Within DFT (PBEsol), IrPtRu₂Ni₄Si₄ in I4mm, tetragonal is found to have a density of states within about 0.4 eV of the Fermi energy of 0.837 states/eV per atom, a spin polarisation near the Fermi level of -1.93 %, a Γ-point frequency of the computational cell's topmost phonon branch of 439.0 cm^-1 and a maximum site-projected spin moment of 0.145 Bohr magnetons. Within DFT (PBEsol), V3Mo3Al2C4 in P-3m1 (on the lattice of Ta3Mo3Al2C4) is found to have a density of states within about 0.4 eV of the Fermi energy of 0.752 states/eV per atom. ZrNbRuN3 in P6322 was studied in DFT (LDA), where its density of states within about 0.4 eV of the Fermi energy equals 0.545 states/eV per atom. Cu₆TeSe₆ in R3̄m, rhombohedral was studied in DFT (PBEsol), where its density of states within about 0.4 eV of the Fermi energy equals 0.407 states/eV per atom. TaPd₂ in C2/m, monoclinic was studied in DFT (r2SCAN), where its density of states within about 0.4 eV of the Fermi energy equals 0.560 states/eV per atom. Within DFT (LDA), MnFe2Al3 in Cmmm is found to have a density of states within about 0.4 eV of the Fermi energy of 0.835 states/eV per atom and a maximum site-projected spin moment of 2.328 Bohr magnetons. Mn₂Co₂HfZrSi₄ in C222, orthorhombic was studied in r2SCAN+rVV10, where its density of states within about 0.4 eV of the Fermi energy equals 0.721 states/eV per atom. Hf3NbTa4Ge4 in Amm2 was studied in rev-vdW-DF2, where its density of states within about 0.4 eV of the Fermi energy equals 0.424 states/eV per atom. Within DFT (PBEsol), Hf₃ZrSi₂ in Fmm2, orthorhombic is found to have a density of states within about 0.4 eV of the Fermi energy of 0.482 states/eV per atom, a Γ-point frequency of the computational cell's topmost phonon branch of 350.8 cm^-1 and an alloy formation enthalpy from the I4/mcm parent compounds Hf₂Si and Zr₂Si of 1.758 meV per atom. Fe₃N₂ in I4/mmm, tetragonal (uniaxial [100] strain of +0.75%) was studied in WC (remark: not the ground state), where its density of states within about 0.4 eV of the Fermi energy equals 1.175 states/eV per atom and its maximum site-projected spin moment equals 2.417 Bohr magnetons. ScMnPb in P6₃/mmc, hexagonal was studied in DFT (LDA), where its density of states within about 0.4 eV of the Fermi energy equals 0.976 states/eV per atom, its spin polarisation near the Fermi level equals -46.56 % and its maximum site-projected spin moment equals 2.814 Bohr magnetons. Within hybrid DFT (HSE06), TaMn₂S₆ in C2/m, monoclinic is found to have a density of states within about 0.4 eV of the Fermi energy of 0.250 states/eV per atom, a spin polarisation near the Fermi level of 58.72 % and a maximum site-projected spin moment of 3.526 Bohr magnetons. Ta₄CoGe in I422, tetragonal was studied in DFT (LDA), where its density of states within about 0.4 eV of the Fermi energy equals 0.826 states/eV per atom. Within hybrid DFT (HSE06), W₃ZnCd₂Al₆ in Fmmm, orthorhombic is found to have a density of states within about 0.4 eV of the Fermi energy of 0.071 states/eV per atom, a Γ-point frequency of the computational cell's topmost phonon branch of 379.3 cm^-1 and an alloy formation enthalpy from the I4/mmm parent compounds WZnAl₂ and WCdAl₂ of 10.79 meV per atom. Within DFT (r2SCAN), SrZn₅ in P6/mmm, hexagonal is found to have a density of states within about 0.4 eV of the Fermi energy of 0.357 states/eV per atom. Within DFT (PBEsol), cubic vanadium carbide is found to have a density of states within about 0.4 eV of the Fermi energy of 0.546 states/eV per atom, a G_VRH of 227.3 GPa, an isotropic Young's modulus in the Voigt–Reuss–Hill (VRH) scheme of 554.3 GPa, an elastic constant C11 of 701.6 GPa, an elastic constant C12 of 143.2 GPa and an elastic constant C44 of 198.0 GPa. Measurements on it find a shear modulus of 157 GPa (298 K) and a Young's modulus of 430 GPa (cubic). Within DFT (PBEsol), Nb₄V₂Cu₃Au in Amm2, orthorhombic (remark: doubtful: it relaxed to a cell whose proportions differ from the given one's by over 8%) is found to have a density of states within about 0.4 eV of the Fermi energy of 0.685 states/eV per atom, a G_VRH of 57.17 GPa, an isotropic Young's modulus in the Voigt–Reuss–Hill (VRH) scheme of 155.7 GPa, an alloy formation enthalpy from the I4/mmm parent compounds Nb₂VAu₂ and Nb₂VCu₂ of -1.656 meV per atom, a Poisson's ratio (Voigt–Reuss–Hill average) of 0.362 and a longitudinal wave velocity of the polycrystalline aggregate of 5.240 km/s. Within SCAN+rVV10, HfTaV₂Ge₂ in P4mm, tetragonal is found to have a density of states within about 0.4 eV of the Fermi energy of 0.423 states/eV per atom. V₂SiO₅ in I4₁/amd, tetragonal (uniaxial strain ∥ [001]: -4.5%, transverse dimensions constant) was studied in DFT (PBEsol), where its density of states within about 0.4 eV of the Fermi energy equals 0.580 states/eV per atom, its spin polarisation near the Fermi level equals 78.14 %, its maximum site-projected spin moment equals 1.366 Bohr magnetons and its uniaxial stress σ (positive in tension) equals -11.52 GPa. Within DFT (r2SCAN), SnGe₃Te₄ in P3m1, trigonal is found to have a density of states within about 0.4 eV of the Fermi energy of 0.111 states/eV per atom. Within MS-PBEl, Ca₈SnGeP₂ in I4/mmm, tetragonal (at 2 GPa) is found to have a density of states within about 0.4 eV of the Fermi energy of 0.357 states/eV per atom. In5B2NSb6 in R3m was studied in DFT (PBEsol), where its density of states within about 0.4 eV of the Fermi energy equals 0.225 states/eV per atom. AlB2-type titanium diboride was studied in DFT (PBEsol), where its density of states within about 0.4 eV of the Fermi energy equals 0.141 states/eV per atom, its direction-averaged ω_p equals 3.674 eV, its bare in-plane plasma frequency ω_p,ab equals 3.788 eV, its ω_p ∥ c equals 3.435 eV, its product of resistivity and electron mean free path, averaged over directions equals 21.95 10⁻¹⁶ Ω m² and its in-plane ρλ product equals 20.09 10⁻¹⁶ Ω m². La3Zn3Si2Ge in R32 was studied in HSEsol, where its density of states within about 0.4 eV of the Fermi energy equals 0.515 states/eV per atom, its Γ-point frequency of the computational cell's topmost phonon branch equals 336.7 cm^-1 and its alloy formation enthalpy from the P6̄m2 parent compounds LaZnSi and LaZnGe equals -0.499 meV per atom.